Simulation summary

Calculations on InPbBa2O6 (space group Fm-3m) with G₀W₀@r2SCAN yield a reduction in band dispersion at EF by G₀W₀ corrections to r²SCAN of 3 %, a width of the occupied bands in r²SCAN-based single-shot GW of 5.77 eV and a quasiparticle residue ZF at the Fermi surface in G₀W₀ starting from r2SCAN of 0.50.

Calculations on Ge2OF5 (space group C2) with G₀W₀@r2SCAN yield a reduction in band dispersion at EF by G₀W₀ corrections to r²SCAN of 0.00 %, a width of the occupied bands in r²SCAN-based single-shot GW of 2.38 eV and a quasiparticle residue ZF at the Fermi surface in G₀W₀ starting from r2SCAN of 0.60.

With G₀W₀@r2SCAN, we obtain for Nb2BaKO6 (space group Fm-3m) a reduction in band dispersion at EF by G₀W₀ corrections to r²SCAN of 8 %, a width of the occupied bands in r²SCAN-based single-shot GW of 0.65 eV and a quasiparticle residue ZF at the Fermi surface in G₀W₀ starting from r2SCAN of 0.64.

Calculations on TaCdBa2O6 (space group Fm-3m) with G₀W₀@r2SCAN yield a reduction in band dispersion at EF by G₀W₀ corrections to r²SCAN of -1 %, a width of the occupied bands in r²SCAN-based single-shot GW of 5.23 eV and a quasiparticle residue ZF at the Fermi surface in G₀W₀ starting from r2SCAN of 0.53.

Calculations on MoLiO3 (space group R3c) with G₀W₀@r2SCAN yield a reduction in band dispersion at EF by G₀W₀ corrections to r²SCAN of 10 %, a width of the occupied bands in r²SCAN-based single-shot GW of 1.00 eV and a quasiparticle residue ZF at the Fermi surface in G₀W₀ starting from r2SCAN of 0.61.

With G₀W₀@r2SCAN, we obtain for SnF3 (space group P6/mmm) a reduction in band dispersion at EF by G₀W₀ corrections to r²SCAN of 1 %, a width of the occupied bands in r²SCAN-based single-shot GW of 3.35 eV and a quasiparticle residue ZF at the Fermi surface in G₀W₀ starting from r2SCAN of 0.58.